Calculated properties

alpha-GaN, pair made of a boron-on-gallium substitution and a scandium-on-gallium substitution (BGa–ScGa), charge +1, spin 1/2, about Cs symmetry, nucleus: Sc with 4 N at 2.05 to 2.16 Å, part of the defect, 3.17 Å from the atom with the most spin by r2SCAN on HSE06 geometries -> spin density integrated over the atom's Voronoi cell -0.001 electrons
pristine (0001) facet of β-phase Si3N4, surface Si atom (bonded to 3 N and H; 0.4 Å below the adsorbate-free surface's top heavy atom) beside reacted SiHMe3 (split into C2H7Si (on N and Si) and CH3 (on Si)), coverage 0.67 per nm² by r2SCAN ΔSCF on r2SCAN+rVV10 geometries (remark: its lab check passed, but had no case like this; the surface is metastable, as it has a lower form; other products may be lower) -> Si 2p3/2 BE (vs. E_vac of the adsorbate-free surface, one-point calibration to experiment) 106.96 eV, Si 2p3/2 BE shift from the substrate signal 0.15 eV, ΔBE_initial(Si 2p3/2) vs. substrate peak 0.23 eV, Si 2p3/2 core-level shift from the substrate line (final-state part only) -0.08 eV
bare Ir(111), ordered monolayer of the phosphonic acid C8H19O3P (R-PO(OH)2 → RPO3* + H2, R = octyl), 5.24 molecules per nm², 1 per cell by r2SCAN+rVV10 on rev-vdW-DF2 geometries (remark: not checked against measurements; a thicker slab probably binds a little more strongly) -> reaction energy per molecule relative to the uncoated surface and gas-phase molecules (negative = favorable) -1.74 eV
amorphous InGaZnO_x (In/Ga/Zn molar ratio 2/1/1), O atom (bonded to 1 In, 1 Ga and 1 Zn; 2.79 Å from the defect) at an O vacancy with one H 2.1 Å away (charge -1; as H on metal; the missing O was bonded to 2 In and 1 Ga; the metals nearest to the vacant site are Ga at 1.5 Å, In at 1.7 Å, In at 2.3 Å, Ga at 3.8 Å and In at 3.9 Å) by HSE06 on r2SCAN geometries (remark: such values missed their lab check; a learned potential made the glass; metals trap two of the electrons, and in HSE06 such forms are almost never as stable as charge +1) -> ¹⁷O quadrupole coupling constant (C_Q) 5.08 MHz
zinc-blende SiGe in F-43m, #216, germanium divacancy (VGe–VGe), an ordered alloy, net spin 0 μB at charge 0 and 1 μB at charge -1 by HISS (remark: the same atoms are lower as another defect; the spin is unsure; may be a broken-symmetry spin state; this method missed its lab check) -> (−1/0) CTL above the VBM 0.65 eV, (−1/0) CTL below the CBM 0.70 eV
Si-N cleavage reaction in silicon nitride wet etching by aqueous HF2⁻ (model cluster SiF3-N(SiH3)2), 4 further explicit waters, etchant at 1 mol/L, associative path by B3LYP-D4/C-PCM (remark: this method missed its lab check; ωB97M-V's Si-N barriers are far below those from measured etch rates) -> Gibbs free energy increase at 25 °C between the two points that define the ωB97M-V barrier 31.9 kJ mol⁻¹
gaseous CClBr2, name: dibromochloromethyl radical by G0W0@ωB97X-D3(BJ)//ωB97X-D3(BJ) (remark: not checked against measurements) -> binding energy of occupied level 7, counted from the highest, with levels of like energy grouped 12.3 eV, binding energy of occupied level 8, counted from the highest, with levels of like energy grouped 13.8 eV, binding energy of occupied level 9, counted from the highest, with levels of like energy grouped 14.8 eV, binding energy of occupied level 10, counted from the highest, with levels of like energy grouped 15.5 eV, binding energy of occupied level 11, counted from the highest, with levels of like energy grouped 15.8 eV, binding energy of occupied level 12, counted from the highest, with levels of like energy grouped 19.2 eV
N on Si's site near the interface of nitrided SiO2 on Si(001), 7.6 Å into the Si from interface 1 by DFT-r2SCAN (remark: one site in one model; shallow levels aren't counted) -> energetically favored charge state with E_F at the VBM of silicon 1 e, stable charge state at the Si CBM -1 e
bulk CrF3 in R-3c, etch reaction CrF3(s) + H(Me2amd)(g) → CrF2(Me2amd)(g) + HF(g) (Me2amd = N,N'-dimethylacetamidinate) by r2SCAN+rVV10 -> energy change of the overall reaction per etched atom 3.42 eV
CH3CH2OH adsorbed on Ru(0001) precovered with 1.3 dmpd per nm², 1.59 nm² cell, dmpd: 2,4-dimethylpentadienyl by r2SCAN+rVV10//rev-vdW-DF2 (remark: the same calculation in rev-vdW-DF2 missed its lab check on clean surfaces; the clean surface's cell may differ in width) -> ΔE_ads relative to the clean surface (positive = weaker adsorption) 0.15 eV
reaction HI* → H* + I* on Si-terminated PtSi(011) (axes b < a < c) precovered with 6.3 I per nm², 1.58 nm² cell by rev-vdW-DF2 (remark: not checked against measurements; the surface itself rearranges) -> ΔE_rxn (species adsorbed separately) 0.02 eV
amorphous InGaZnO_x (In/Ga/Zn molar ratio 4/2/3), Zn atom (with a share of the trapped electrons; neighbours O at 1.86, 2.00 and 2.21 Å; nearest metal In at 2.60 Å; 1.64 Å from the defect) at an O vacancy with one H 3.7 Å away (charge -1; as H on metal; the missing O was bonded to 1 In, 1 Ga and 2 Zn; the metals nearest to the vacant site are Zn at 1.6 Å, In at 2.0 Å, In at 2.2 Å, Zn at 2.3 Å and Ga at 3.0 Å) by DFT-r2SCAN (remark: not checked against measurements; a learned potential made the glass; it may ionize in a larger cell; metals trap two of the electrons, and in HSE06 such forms are almost never as stable as charge +1; without the cell's charged background, about 0.2 eV higher per unit of positive charge; with the core hole its sign may differ) -> Zn 1s binding energy shift in the initial-state approximation, relative to the Zn mean in the pristine film 0.99 eV, initial-state zinc 1s core-electron binding energy minus that of the same atom without the defect 0.91 eV